First-principles data

Ga2Al3P5 (Cm), neutral Ga vacancy (site 1 of 2), 30-atom cell by DFT-LDA (remark: doubtful: the moment doesn't fit the electron count, so bands are partly filled on this k-mesh) → net spin moment of the cell 1.205 μB, largest spin moment on one atom 0.144 μB